Calculated properties

Task: estimate the GGA-PBE result for CsCl-type ThAs.
Answer: formation energy -1.11 eV/atom